{"formula": "rutile-type rhodium dioxide", "case": "pressure: 1.5 GPa", "xc": "DFT-PBEsol", "N(E) within ~0.2 eV of EF [states/eV per atom]": 0.596, "orientationally averaged unscreened plasma frequency [eV]": 3.770, "ab-plane unscreened plasma frequency [eV]": 3.946, "Drude plasma energy ħω_p along the c axis [eV]": 3.390, "direction-averaged ρλ [10⁻¹⁶ Ω m²]": 10.95, "ρλ figure of merit for basal-plane transport [10⁻¹⁶ Ω m²]": 10.51}
{"formula": "ordered Ta0.75Nb0.25C", "sg": "I4/mmm", "xc": "DFT-PBE", "N(E) within ~0.2 eV of EF [states/eV per atom]": 0.327}